Computed values

formula & symmetry & system & functional & result \\
\hline
MnFe2 & P-3m1 & +0.75% biaxial strain in the (10-10) plane & DFT-PBE & unit-cell parameter c 2.449 Å; crystallographic density D_x 8.091 g/cm3; average nearest-neighbor distance ⟨d_NN⟩ 2.448 Å; minimum first-shell coordination distance d_min of Mn 2.449 Å; longest center-to-vertex distance in the Mn coordination polyhedron 2.464 Å; (10-10) out-of-plane strain -0.589 % \\
VP2 & P6/mmm & - & DFT-r2SCAN & mean density of states in a window of roughly ±0.2 eV centred on E_F 0.823 states/eV per atom \\